Computed values

DFT (r2SCAN) run on Ga1 N1, Be_{Ga}-F_{N}, charge +1, Cs symmetry, local vibrational mode: the 4th highest of 5, in a phonon gap (remark: its lab check passed, but had no case like this) finished: harmonic vibrational frequency = 464 cm⁻¹
hybrid DFT (HSE06) run on a C dangling bond (backed by three Si, a C adatom over a second-layer C) near the interface of nitrided SiO2 on the polar faces of 4H-SiC, 0.5 Å into the amorphous SiO2 from interface 1, the Si face, (0001), of 4H-SiC against nitrided SiO2, total charge +1, reaction: C-H → bare C + H in a nearby bond (remark: one path at one site in one model; the bonds that change differ from those named; an end point may not be fully relaxed; the path dips below its end; this method missed its lab check) finished: reaction energy, ΔE = 2.09 eV
binary-encounter-Bethe (BEB) theory on G0W0 levels//ωB97X-D3(BJ) run on gaseous TiOF, name: fluorooxotitanium (remark: not checked against measurements) finished: total electron impact ionisation cross-section at 70 eV = 6.87 Å², total electron impact ionisation cross-section at 100 eV = 7.07 Å², total electron impact ionisation cross-section at 200 eV = 6.17 Å², total electron impact ionisation cross-section at 500 eV = 3.94 Å², total electron impact ionisation cross-section at 1000 eV = 2.47 Å²
RPBE//r2SCAN+rVV10 run on clean Si(001)-(2×1), reaction SiH2Cl2(g) → SiHCl2* + H* (dissociative adsorption) at neighbouring atoms of two dimers in one row (bare Si and bare Si), 2.36 nm² slab cell (remark: r2SCAN+rVV10 missed its lab check on barriers; the path was followed in a higher electronic state) finished: ΔE‡ (from the adsorbed state) = 0.17 eV
harmonic transition-state theory on optB88-vdW//rev-vdW-DF2 run on the reaction Ru(CH2CHCHCH2)(PhEt)* → Ru(PhEt)* + CH2CHCHCH2* on Ru(0001) precovered with 3.8 NH per nm², 1.59 nm² cell, PhEt: ethylbenzene (remark: the same calculation in rev-vdW-DF2 missed its lab check on clean surfaces' barriers; a bond is so stretched that an adsorbate may be little more than its pieces; the barrier may be far too high, as the path may not begin at the reactant's lowest pose; DFT didn't follow the whole path; may be too fast, as any rise to the separated fragments isn't counted) finished: log10 k_f(200 °C) in s⁻¹ = 4.5, log10 k_f(300 °C) in s⁻¹ = 5.9, log10 k_f(400 °C) in s⁻¹ = 6.9
DD-r2SCAN run on Al1 N1, Fe_{Al} defect, μ_tot(q = +1) = 4 μB, μ_tot(q = 0) = 5 μB (remark: such values missed their lab check) finished: photon energy of vertical emission on electron capture at charge +1, if radiative = 5.32 eV, vertical photoionization energy for electron emission from charge state 0 = 6.51 eV, vertical luminescence energy for valence-band hole capture, initial defect charge 0 = 0.14 eV, vertical photoionization energy for hole emission from charge state +1 = 1.33 eV
DFT (r2SCAN) run on Al3 Nb1 in No. 139, D0₂₂, [100] uniaxial compression, all other stress components zero finished: compressive Cauchy stress at a compressive strain of 0.8% = 1.81 GPa, compressive Cauchy stress at a compressive strain of 2% = 4.54 GPa, compressive Cauchy stress at a compressive strain of 4% = 9.21 GPa, compressive Cauchy stress at a compressive strain of 6% = 13.8 GPa, compressive Cauchy stress at a compressive strain of 8% = 18.1 GPa, compressive Cauchy stress at a compressive strain of 10% = 21.8 GPa
r2SCAN on r2SCAN+rVV10 geometries run on freestanding (111)-oriented Hf0.5Zr0.5O2 thin film 8 cation layers thick, cut from the ferroelectric orthorhombic Pca2_1 phase, P along c, Hf and Zr ordered on alternate planes, F substituted for 4 O per 45 Å² on each face, 2 F per O removed (remark: not checked against measurements) finished: E_vac(P+ face) − E_vac(P− face) = -1.93 eV
r2SCAN-D4//ωB97X-D3(BJ) run on gaseous Co(EtCp)F, name: (ethylcyclopentadienyl)fluorocobalt (remark: not checked against measurements) finished: first vertical ionization energy = 8.07 eV, vertical EA = 1.20 eV, adiabatic EA = 1.31 eV, anion VDE = 1.37 eV
LAK ΔSCF on r2SCAN geometries run on a-Ga-Zn-O (cation ratio Ga:Zn = 2:1), O atom (of a hydroxyl; neighbours Ga at 1.87 Å (which has 5 O), Ga at 1.98 Å (5 O); H at 0.980 Å; 0.98 Å from the defect) at interstitial H (charge +1; as a hydroxyl; nearest metals Ga at 2.4 Å, Zn at 2.5 Å, Ga at 2.6 Å, Ga at 3.0 Å and Ga at 3.1 Å) (remark: a learned potential made the glass; without the cell's charged background, about 0.2 eV higher per unit of positive charge) finished: ΔE_B(O 1s) with respect to the pristine-film O average = 1.48 eV
HSE06 on r2SCAN geometries run on a-In-Zn-O (cation ratio In:Zn = 1:2), Zn atom (bonded to 4 O; 2.60 Å from the defect) at an O vacancy holding two H (charge 0; as two H on metals; the missing O was bonded to 1 In and 3 Zn; nearest metals Zn at 1.8 Å, In at 1.8 Å, Zn at 2.2 Å, Zn at 2.7 Å and In at 3.2 Å) (remark: such values missed their lab check; a learned potential made the glass) finished: zinc-67 quadrupolar coupling C_Q = -14.9 MHz
RPBE//r2SCAN+rVV10 run on F adsorbed on clean GaAs(110), coverage 5.9 nm⁻², removal of one surface atom as GaF3(g), lateral cell area of 1.35 nm² (remark: not checked against measurements; a rebuilt layer, which a real surface needn't reach; an upper bound) finished: energy required for removal at the least strongly held site found, any ligands being taken from the surface = 3.33 eV